DFT results

We ran r²SCAN+rVV10//rev-vdW-DF2 on the reaction Ru(Cp)* + H* → Ru* + CpH* on Ru(10-15) (remark: the same calculation in rev-vdW-DF2 missed its lab check; the saddle is only one stage's, and another may be higher; the barrier may be far too high, as the path may not begin at the reactant's lowest pose; DFT didn't follow the whole path) and found that its activation barrier from the separately adsorbed reactants is 1.75 eV. When the Mo(OH)Cl4* + H* → MoCl4* + H2O* step on the (321) surface of Mo is calculated with optB88-vdW//rev-vdW-DF2 (remark: the same calculation in rev-vdW-DF2 missed its lab check; only an estimate, as no saddle converged; the top lies below the separated reactants or products), the activation barrier from the separately adsorbed reactants is 0.52 eV.